HSE06-D3(BJ)//r²SCAN+rVV10 gives the reaction O-H* + HfCl4 → O-HfCl3* + HCl at a full inhibitor layer of aniline (bound by aniline → C6H6N* + H*; 1.4 per nm²) on dried amorphous SiO2 surface exposing strained Si sites (free OH density 1.4 nm⁻²) (1.45 nm² supercell) (remark: not checked against measurements; one patch of a glass that a learned potential made; the slab has a lower form) a transition-state energy (relative to the separated reactants) of -0.66 eV, an activation barrier (from the adsorbed state) of 0.65 eV, a shift of the transition-state energy by the inhibitor (inhibited less uninhibited surface, each at its best site) of -0.25 eV, a reaction energy (from the separated reactants to the adsorbed products) of -1.15 eV and a reaction energy (from the separated reactants to the separated products) of -0.67 eV.

optB88-vdW//r²SCAN+rVV10 gives the reaction O-[C3H9Si]* + HfCl4 → O-HfCl3* + [C3H9Si]Cl at a full inhibitor layer of (dimethylamino)trimethylsilane (bound by SiMe3(NMe2) + H* → SiC3H9* + C2H7N; 2.7 per nm²), less one molecule per cell, on amorphous Al2O3 with 7.2 OH per nm² (1.11 nm² cell) (remark: not checked against measurements; one patch of a glass that a learned potential made; the slab has a lower form) a transition-state energy (relative to the separated reactants) of -0.14 eV, an activation barrier (from the adsorbed state) of 1.75 eV, a reaction energy (from the separated reactants to the adsorbed products) of -1.50 eV and a reaction energy (from the separated reactants to the separated products) of -0.52 eV.

r²SCAN+rVV10 gives the reaction [C4H9S]* + Ti(NMe2)4 → NMe2* + [C4H9S]Ti(NMe2)3 (Ti(NMe2)4 = tetrakis(dimethylamido)titanium) at a full inhibitor layer of butanethiol (bound by BuSH → C4H9S* + ½ H2; 5.7 per nm²), less one molecule per cell, on Ru (0001), bare (1.57 nm² supercell) (remark: not checked against measurements; from a constrained structure, not a true saddle) a transition-state energy (relative to the separated reactants) of 3.36 eV and an activation barrier (from the adsorbed state) of 4.00 eV.

HSE06-D3(BJ)//r²SCAN+rVV10 predicts that the reaction [C2H3O2]* + HfCp(NMe2)3 → NMe2* + [C2H3O2]Hf(C5H5)(NMe2)2 (HfCp(NMe2)3 = (cyclopentadienyl)tris(dimethylamido)hafnium) at a full inhibitor layer of acetic acid (bound by AcOH + NH2* → C2H3O2* + NH3; 4.3 per nm²), less one molecule per cell, on a-Si3N4 with an areal density of 4.3 per nm² for NH2 and 4.3 per nm² for NH (1.16 nm² supercell) (remark: not checked against measurements; from a constrained structure, not a true saddle; its edge-sharing tetrahedra may be unusually reactive; one patch of a glass that a learned potential made; the slab has a lower form) has a transition-state energy (relative to the separated reactants) of 0.81 eV and an activation barrier (from the adsorbed state) of 1.73 eV.

rev-vdW-DF2//r²SCAN+rVV10 predicts that the reaction HfCp(NMe2)3 → C11H22HfN3* + H* (by C-H scission; HfCp(NMe2)3 = (cyclopentadienyl)tris(dimethylamido)hafnium) at a full inhibitor layer of hexanethiol (bound by HexSH → C6H13S* + ½ H2; 6.1 per nm²) on bare W(110) (1.48 nm² cell) (remark: not checked against measurements; from a constrained structure, not a true saddle; other bonds change too; the inhibitors move aside, over an unknown barrier) has a transition-state energy (relative to the separated reactants) of 11.81 eV, an activation barrier (from the adsorbed state) of 12.14 eV and a shift of the transition-state energy by the inhibitor (inhibited less uninhibited surface, each at its best site) of 14.47 eV.

r²SCAN+rVV10 predicts that the reaction O-H* + Hf(OtBu)4 → O-Hf(OtBu)3* + tBuOH (Hf(OtBu)4 = tetrakis(tert-butoxo)hafnium) at a full inhibitor layer of acetylacetone (enol) (bound by Hacac + OH* → C5H7O2* + H2O; 3.3 per nm²), less one molecule per cell, on amorphous HfO2 with 6.7 OH/nm² (1.19 nm² supercell) (remark: not checked against measurements; a surface atom is drawn up, over an unknown barrier; an unconfirmed saddle; one patch of a glass that a learned potential made) has a transition-state energy (relative to the separated reactants) of 1.09 eV and a shift of the transition-state energy by the inhibitor (inhibited less uninhibited surface, each at its best site) of 3.16 eV.